Computed values

With r2SCAN+D4, we obtain for SrCdBiH (P4/nmm) (remark: doubtful) a RI at 589 nm of 4.689.
Calculations on Cr₂Rh (Fd3̄m) with PBEsol yield an average DOS within approximately ±0.4 eV of the Fermi level of 0.893 states/eV per atom.
With PBEsol, we obtain for ordered Rb₀.₅K₀.₅HSO₃ (P1̄) (2 + 2 superlattice) (remark: doubtful) a harmonic average of the effective mass of holes over crystal directions of 4.803 m0.
Calculations on NbN (P-62m) with PBEsol yield an average DOS within approximately ±0.4 eV of the Fermi level of 0.173 states/eV per atom.
With r2SCAN, we obtain for LaI₃ (P6₃/m) an atomic volume of 41.1 Å3/atom.
Calculations on Rb₂Cd₂SbBi (P4mm) with r2SCAN yield an atomic volume of 35.4 Å3/atom.
With PBEsol, we obtain for TaMoRh₂ (P4/mmm) (1 + 1 superlattice) a theoretical band gap of 0.00 eV.
With r2SCAN, we obtain for Sb₂As₅P₅ (Pm) (1 + 1 superlattice) (remark: doubtful: it includes the strain energy of another functional's geometry) an E_form of 0.10 eV atom⁻¹.